Computed values

Formula & System & Theory & Remark & Result \\
\hline
amorphous InGaZnO₄ & O atom (bonded to 2 Ga and 1 Zn; 3.23 Å from the defect) at an O vacancy (charge 0; the missing O was bonded to 1 Ga and 2 Zn; nearest metals Zn at 1.8 Å, Zn at 2.4 Å, Ga at 3.5 Å, Zn at 3.6 Å and Zn at 3.6 Å) & LAK on r2SCAN geometries & such values missed their lab check; a learned potential made the glass; it may ionize in a larger cell; includes a lasting rearrangement of the glass & quadrupole coupling C_Q of ¹⁷O 4.50 MHz \\
amorphous InGaZnO_x (In/Ga/Zn molar ratio 1/1/4) & O atom (bonded to 4 Zn at 1.99 to 2.09 Å), pristine, quenched model 1 & r²SCAN & such values missed their lab check; a learned potential made the glass; the sign means little, as η is near 1 & quadrupole coupling C_Q of ¹⁷O -2.02 MHz; field-gradient asymmetry η 0.98 \\